DFT results

PBEsol on r²SCAN geometries gives solute Y atoms in TiB₂ in P6/mmm (chemical potentials bounded by the elemental phases or spontaneous vacancy formation, competing compounds not considered) (remark: the same calculation in r2SCAN missed its lab check; may not be converged with the cell's size; this route is in doubt) an activation energy for Ti-vacancy-mediated diffusion at equilibrium under Ti-rich conditions, referenced to the most stable site of 11.69 eV and a Q (V_Ti mechanism, equilibrium, B-rich, from the most stable site) of 8.30 eV.